Simulation summary

At the r2SCAN+rVV10 level, a monolayer of NbOBr2 isostructural with NbOI2 (in a form that is antipolar, with alternate rows of cells reversed, on the polar form's lattice) (remark: not checked against measurements) shows a total energy with respect to the polar structure of 0.6 meV per 8-atom cell.
According to ωB97M-V//ωB97X-D3(BJ), the Cl-loss channel forming SiBr2I⁻ in DEA to gaseous SiClBr2I (remark: not checked against measurements) has a thermodynamic threshold (T = 0 K) of 1.23 eV.
According to optB88-vdW//rev-vdW-DF2, HCl on the Al/Ir-terminated (110) surface of IrAl (remark: the same calculation in rev-vdW-DF2 missed its lab check) has an adsorption energy (negative values indicate binding) of -0.30 eV.
According to r2SCAN+rVV10, a free-standing (001) film of 6 cation layers cut from antipolar orthorhombic (Pbca) HfO2 (indexed on a 10.0 × 5.2 × 5.0 Å cell, with 2 × (O replaced by NH) on each face per 52 Å² cell) (remark: not checked against measurements) has a σ_surf along the 5.21 Å cell vector (tension-positive convention) of -2.15 N/m, a tension-positive surface stress at right angles to the cell's 5.21 Å side of 0.93 N/m and an absolute shear surface stress along the 5.21 Å lattice vector of 0.30 N/m.
According to HSE06 at r2SCAN's lattice, the O_{i}–B_{C} complex in 4H-SiC (4H polytype, charge -1, Cs symmetry, local vibrational mode: the highest of 2, shared by the defect's O and B) has a harmonic wavenumber ν̃ of 1292 cm^-1.
According to CCSD(T)//PBE0-D3(BJ), the gas-phase reaction [MoF4]2 → 2 MoF4 (remark: not checked against measurements; a ground state's spin is unsure) has a Δ_dissH(298 K) of 108.2 kJ/mol.
According to hybrid DFT (HSE06), As_{Y} in monoclinic YAl3N4 (Cm) (atomically ordered alloy, each species in equilibrium with its pure elemental phase) (remark: a hybrid suits this metal reservoir poorly; not checked against measurements) has a defect formation energy E^f for a mid-gap Fermi level of 2.48 eV, a q minimizing the formation energy E_f(q) at E_F = E_g/2 above the VBM of 2 e, a charge-state +2 formation energy (E_F at the VB maximum) of -1.26 eV and a charge-state 0 formation energy (E_F at the VB maximum) of 4.29 eV.
According to r2SCAN+rVV10, wz-GaN:Zn,Zr with 16.7% Zn and 16.7% Zr as percentages of all cation sites ((0001) film, equibiaxial strain -2%, one SQS realization (Ga32Zn8Zr8N48), single polarization domain) (remark: not checked against measurements) has a 33 component of the piezoelectric stress tensor e of 1.22 C m⁻², a 31 component of the piezoelectric stress tensor e of -0.67 C m⁻², a 15 component of the piezoelectric stress tensor e of -0.42 C m⁻² and a piezoelectric stress constant e31,f of a clamped thin film of -1.15 C m⁻².
At the PBE0-D3(BJ)//ωB97X-D3(BJ) level, the gas-phase EI fragmentation pathway WOF4 + e⁻ → WF4 + O⁺ + 2e⁻ (remark: not checked against measurements) shows a thermodynamic threshold (T = 0 K) of 20.94 eV.
At the r2SCAN+rVV10 level, the Mo/o-Hf0.5Zr0.5O2/Mo stack in short circuit ((001)-oriented Pca2_1 film, (110)-oriented metal) (8 cation planes thick, ordered alloy, bcc Mo strained to fit the film, abrupt single-domain model, polarization counted from cubic fluorite, polarized from bottom to top, with one O vacancy between cation planes 2 and 3 from the bottom, on a site that is threefold in the bulk, one per 79 Å², neutral cell, planes counted from the interface that the polarization points away from) (remark: not checked against measurements) shows a cation ⟨q_Bader⟩ in cation layer 1 of 2.37 e, a cation ⟨q_Bader⟩ in cation layer 2 of 2.66 e, a cation ⟨q_Bader⟩ in cation layer 3 of 2.66 e, a cation ⟨q_Bader⟩ in cation layer 4 of 2.67 e, a cation ⟨q_Bader⟩ in cation layer 5 of 2.67 e and a cation ⟨q_Bader⟩ in cation layer 6 of 2.67 e.
At the PBE0-D3(BJ)//ωB97X-D3(BJ) level, the H-loss channel forming HfH3⁻ in DEA to gaseous HfH4 (remark: not checked against measurements; a ground state's spin is unsure) shows a thermodynamic threshold (T = 0 K) of 2.72 eV.
According to r2SCAN on HSE06 geometries, F_{i} in quartz (SiO2) (P3221) (charge 0, spin 1/2, about C1 symmetry, nucleus: Si with 1 F at 1.62 Å and 4 O at 1.62 to 2.04 Å, 2.04 Å from the atom with the most spin) (remark: the isotropic part lacks core polarization) has an isotropic HFCC of ²⁹Si of 10.2 MHz and an axial component b of the ²⁹Si hyperfine tensor (A∥ = a + 2b) of -0.51 MHz.
According to ωB97M-V/C-PCM//B3LYP-D4 with no outer waters, the formation of [Cu(C2H7NO)2(H2O)2]²⁺ from [Cu(C2H7NO)(H2O)4]²⁺ and C2H7NO with release of 2 H2O in aqueous solution (ligand, in any protonation state: ethanolamine) (remark: the same calculation in ωB97M-V/SMD missed its lab check) has a log10 of the association constant at 25 °C of 9.6.
At the rev-vdW-DF2 level, the band of the Ge-H stretch of GeH bonded to Ge and two Si (one mode per cell) at the reacting site after the step SiH2Cl2(g) → SiHCl2* + H* (at two bonded surface atoms (bare Ge and bare Ge)) on otherwise H-covered Si(110) (1.3 nm² cell) (remark: the product may have lower forms) shows a band position (harmonic approximation) of 1986 cm^-1.
At the HSE06-D3(BJ)//r2SCAN+rVV10 level, the reaction Ru(tmm)(CO)3 → Ru(tmm)(CO)2* + CO (Ru(tmm)(CO)3 = tricarbonyl(trimethylenemethane)ruthenium) on NH2/NH-terminated amorphous Si3N4 (4.3 NH2/nm², 4.3 NH/nm²) (lateral cell area: 1.16 nm²) (remark: r2SCAN+rVV10 missed its lab check on barriers; its edge-sharing tetrahedra may be unusually reactive; one patch of a glass that a learned potential made; the slab has a lower form) shows an activation barrier from the adsorbed state of 1.60 eV and a transition-state energy relative to the separated reactants of 0.84 eV.
According to ωB97M-V/SMD//B3LYP-D4, the intermediate in the aqueous cleavage of the Si-O bond of Si(CH2NH2)(OH)2-OSiH3 (a cluster model of a low-k film or a silane's monolayer) by OH⁻ (3 further explicit waters, etchant at 1 mol/L, associative path; at this point: adduct) has a Wiberg bond index of the Si–O bond to the leaving group of 0.53, an intrinsic atomic orbital (IAO) charge on the Si center of 1.77 e and a leaving O atom charge (IAO) of -1.04 e.